Calculated properties

[r²SCAN] SrRh3P3 (space group C2/m): Rh 4d orbital occupancy per atom = 8.3, Rh 4d-band center vs. E_F (occupied states) = -3.60 eV, P 3p orbital occupancy per atom = 3.6, P 3p-band center vs. E_F (occupied states) = -4.38 eV
[r²SCAN] Y3AgIn3 (space group C2/m): In 5p orbital occupancy per atom = 2.6, In 5p-band center vs. E_F (occupied states) = -1.94 eV
[r²SCAN] double perovskite Sr2MgMoO6 (space group I4/m): Mo 4d orbital occupancy per atom = 3.3, DOS-weighted average of E − E_VBM over occupied Mo 4d states = -4.21 eV, O 2p orbital occupancy per atom = 5.1, DOS-weighted average of E − E_VBM over occupied O 2p states = -2.02 eV
[r²SCAN] Eu3InO6 (space group Cmc21): In 5p orbital occupancy per atom = 0.7, DOS-weighted average of E − E_VBM over occupied In 5p states = -3.27 eV, O 2p orbital occupancy per atom = 4.8, DOS-weighted average of E − E_VBM over occupied O 2p states = -2.33 eV
[r²SCAN] SrZrNi2As2 (space group P63/mmc): As 4p orbital occupancy per atom = 4.2, As 4p-band center vs. E_F (occupied states) = -3.79 eV
[r²SCAN] SrCaZn (space group I4mm): Zn 3d orbital occupancy per atom = 10, Zn 3d-band center vs. E_F (occupied states) = -7.14 eV
[r²SCAN] Pd6CuSb2 (space group C2/m): Pd 4d orbital occupancy per atom = 9.4, Pd 4d-band center vs. E_F (occupied states) = -3.06 eV, Cu 3d orbital occupancy per atom = 9.8, Cu 3d-band center vs. E_F (occupied states) = -2.43 eV, Sb 5s orbital occupancy per atom = 1.5, Sb 5s-band center vs. E_F (occupied states) = -10.45 eV
[r²SCAN] TiCu4ZnIn2 (space group P4/mmm): Ti 3d orbital occupancy per atom = 3.0, Ti 3d-band center vs. E_F (occupied states) = -1.62 eV, Cu 3d orbital occupancy per atom = 9.7, Cu 3d-band center vs. E_F (occupied states) = -3.45 eV, Zn 3d orbital occupancy per atom = 10, Zn 3d-band center vs. E_F (occupied states) = -7.86 eV
[r2SCAN+rVV10] C8H20I4N2Pb (space group P2_1/c): N 2p orbital occupancy per atom = 3.6, DOS-weighted average of E − E_VBM over occupied N 2p states = -8.64 eV, H 1s orbital occupancy per atom = 0.6, DOS-weighted average of E − E_VBM over occupied H 1s states = -6.00 eV, Pb 6s orbital occupancy per atom = 2.0, DOS-weighted average of E − E_VBM over occupied Pb 6s states = -6.92 eV
[r²SCAN] TiGaAl4 (space group Cmc2_1): Al 3p orbital occupancy per atom = 2.1, Al 3p-band center vs. E_F (occupied states) = -4.21 eV
[r²SCAN] TaW5Mo2 (space group Pbam): Ta 5d orbital occupancy per atom = 3.9, Ta 5d-band center vs. E_F (occupied states) = -2.66 eV, W 5d orbital occupancy per atom = 4.9, W 5d-band center vs. E_F (occupied states) = -2.95 eV, Mo 4d orbital occupancy per atom = 5.2, Mo 4d-band center vs. E_F (occupied states) = -2.83 eV
[r²SCAN] Sr3ZnON2 (space group P4/mmm): Zn 3d orbital occupancy per atom = 9.9, DOS-weighted average of E − E_VBM over occupied Zn 3d states = -7.09 eV, O 2p orbital occupancy per atom = 5.4, DOS-weighted average of E − E_VBM over occupied O 2p states = -2.94 eV, N 2p orbital occupancy per atom = 4.8, DOS-weighted average of E − E_VBM over occupied N 2p states = -1.67 eV